r²SCAN+rVV10 gives CuAu-I-type MnPt(001) on top of tetragonal Ba2ZrO4(001) (remark: this method failed a lab check: work of separation) a work of separation of 0.832 J/m².
r²SCAN+rVV10 gives cubic LiZn(100) on top of monoclinic Pt6Si5(001) a work of separation of 2.79 J/m², a d_min (film–substrate) of 2.42 Å and a contact potential across the interface of -1.84 eV.
r²SCAN+rVV10 gives hexagonal YSi2(10-10) on top of chalcopyrite CuInTe2(001) (remark: this method failed a lab check: work of separation) a work of separation of 1.24 J/m².
r²SCAN+rVV10 gives cubic Cs2PbCl6(111) on top of rhombohedral Bi2Te3(0001) a work of separation of 0.200 J/m², a d_min (film–substrate) of 3.75 Å and an interface dipole of 0.317 eV.
r²SCAN+rVV10 gives cubic YN(100) on top of tetragonal SnO2(100) a work of separation of 0.931 J/m², a d_min (film–substrate) of 2.46 Å and an interface dipole of -2.26 eV.
r²SCAN+rVV10 predicts that L12 ScRh3(100) on top of hexagonal CuScO2(11-20) (remark: this method failed a lab check: work of separation) has a work of separation of 2.04 J/m².
r²SCAN+rVV10 predicts that hexagonal Re(0001) on top of rhombohedral perovskite PrAlO3(0001) (remark: this method failed a lab check: work of separation) has a work of separation of 1.24 J/m².
r²SCAN+rVV10 gives cubic SrO(100) on top of rhombohedral Al2O3(11-23) a work of separation of 2.08 J/m², a d_min (film–substrate) of 1.76 Å and an interface dipole of -2.15 eV.
r²SCAN+rVV10 gives F-43m ZnTe(110) on Pm-3m BaSnO3(100) a work of separation of 0.720 J/m², a d_min (film–substrate) of 2.01 Å and an interface dipole of 0.978 eV.
r²SCAN+rVV10 gives trigonal SiTe2(0001) on top of 3C-Ag(111) a work of separation of 1.18 J/m², a d_min (film–substrate) of 2.72 Å and a contact potential across the interface of 0.641 eV.
r²SCAN+rVV10 predicts that tetragonal W2B(101) on top of simple cubic Po(110) has a work of separation of 2.33 J/m², a d_min (film–substrate) of 2.48 Å and a contact potential across the interface of -0.0465 eV.
r²SCAN+rVV10 predicts that I41/amd BaCu2O2(001) on F-43m InP(100) has a work of separation of 1.67 J/m², a d_min (film–substrate) of 2.01 Å and an interface dipole of -0.902 eV.